r2SCAN predicts that Mg₄TaN₄ (P1̄, no. 2) has a volume of 12 Å³/atom.
r2SCAN predicts that Sc₂Mn₂CoGa (C2/m, no. 12) has a volume of 16 Å³/atom.
r2SCAN gives BaGa₂TiO₆ (P3m1, no. 156) a volume of 12 Å³/atom.
r²SCAN+U gives K₄Fe₃GaO₈ (P2₁/c, no. 14) a volume of 15 Å³/atom.
r2SCAN gives Pt₄Ge₅ (Pnma, no. 62) a volume of 17 Å³/atom.
r2SCAN gives Cu₃GeO₄ (C2/m, no. 12) a volume of 11 Å³/atom.
r2SCAN predicts that YGeO₃ (P2₁/c, no. 14) has a volume of 14 Å³/atom.
r²SCAN+U predicts that NbV₂O₆ (P2₁, no. 4) has a volume of 11 Å³/atom.
r2SCAN predicts that Zn₃Be₂O₅ (P2₁, no. 4) has a volume of 10 Å³/atom.
r²SCAN+rVV10 predicts that BiScO₂ (P1̄, no. 2) has a volume of 17 Å³/atom.
r²SCAN+rVV10 predicts that BaZrSe₂S (Pnma, no. 62) has a volume of 26 Å³/atom.
r2SCAN gives Ga₄Ge₃ (I4/mmm, no. 139) a volume of 20 Å³/atom.
r²SCAN+rVV10 gives LaCr₃As₃ (P2₁/m, no. 11) a volume of 19 Å³/atom.
r²SCAN+rVV10 gives Ir₃Pt₂P₂ (I4₁/amd, no. 141) a volume of 14 Å³/atom.
PBEsol gives Nb5Co3 (Im-3m) a volume of 15 Å³/atom.
r²SCAN+rVV10 gives NbNi₂As₃ (C2/m, no. 12) a volume of 16 Å³/atom.